{"formula": "Cs5Nb2S4Br9", "sg": "Immm", "xc": "hybrid DFT (HSE06)", "theoretical band-gap energy [eV]": 2.77}
{"formula": "Ac3Ta2O2N5", "sg": "I4/mmm", "xc": "DFT (r2SCAN)", "theoretical band-gap energy [eV]": 0.80}
{"formula": "Na3LiNiSeO6", "sg": "C2", "xc": "hybrid DFT (HSE06)", "theoretical band-gap energy [eV]": 3.48}
{"formula": "PdSO3 (palladium sulfite)", "sg": "P21/m", "xc": "hybrid DFT (HSE06)", "theoretical band-gap energy [eV]": 2.37}
{"formula": "wurtz-stannite Cu2FeSiS4", "xc": "hybrid DFT (HSE06)", "theoretical band-gap energy [eV]": 2.51}
{"formula": "In10SnS14", "sg": "Pm", "xc": "hybrid DFT (HSE06)", "theoretical band-gap energy [eV]": 1.67}
{"formula": "C11H11FN2OS", "sg": "P-1", "xc": "hybrid DFT (HSE06)", "theoretical band-gap energy [eV]": 4.13}
{"formula": "MnCrVSe4", "sg": "Cm", "xc": "hybrid DFT (HSE06)", "theoretical band-gap energy [eV]": 0.00}